Si3N4 on the polar faces of Al0.25Ga0.75N, N atom (bonded to 2 Si at 1.64 to 1.65 Å with an angle of 151°; 3.8 Å from the defect's centre; 1.7 Å into the amorphous Si3N4 from the interface at the N face (000-1) of Al0.25Ga0.75N) at an N vacancy (charge -1; 1.4 Å into the amorphous Si3N4 from the interface at the N face (000-1) of Al0.25Ga0.75N) in a stack / PBEsol ΔSCF on HSE06 geometries (remark: atoms' shifts narrowly missed their lab check; one small model of the interface) / defect-induced shift in the N 1s binding energy of the same atom: -2.33 eV / N 1s initial-state shift referenced to the same atom without the defect: -2.30 eV / final-state component of the N 1s CLS vs. the same atom in the defect-free cell: -0.03 eV